Computed values

With PBE+D3(BJ), we obtain for neutral Si on the Ge site in ordered Ge1.5Si1.5N4 in P-6 (28 atoms per supercell, pure elements as reference) (remark: doubtful: it includes the strain energy of another functional's geometry) a defect formation enthalpy ΔHf of -2.32 eV.
Calculations on ordered Hf0.6Zr0.4N in Immm with DFT (PBEsol) (remark: without LO-TO splitting) yield a top zone-centre optical mode of 544 cm^-1.
With GFN1-xTB (tight binding), we obtain for ordered Ge0.5Si1.5C3 in Cm a B0 of 185 GPa.
With DFT (PBE), we obtain for Zn2SnGeO6 in R3 (remark: doubtful: it includes the strain energy of another functional's geometry) a formation energy per atom of -1.48 eV per atom.